Calculated properties

At the DFT (LDA) level, O4 Pb3 Zn1 (Cm, monoclinic) (at the lattice parameters of Sn3ZnO4) shows a computed Eg^dir of 0.856 eV.